fluorinated monoclinic HfO2(-111), with 18.3 F per nm², reaction Hf(NMe2)4* → Hf vacancy + Hf(NMe2)4(g) at a top Hf atom (originally bonded to 6 F; already out on the surface, 6.3 Å from its lattice site), in a rebuilt form of the surface, 1.31 nm² cell; HSE06-D3(BJ)//r²SCAN+rVV10 (remark: not checked against measurements; includes a rearrangement of the surface; the surface has many rebuilt forms, and lower ones may exist; the surface is metastable, as it has a lower form); desorption energy of the etch product 3.22 eV
amorphous ZrF4, reaction Zr(OCH3)* + 3 F* → Zr vacancy + ZrF3(OCH3)(g) at a top Zr atom (originally bonded to 6 F), periodic surface cell, 1.39 nm² in area; r²SCAN+rVV10 (remark: not checked against measurements; one site of one small amorphous model); desorption energy of the etch product 3.32 eV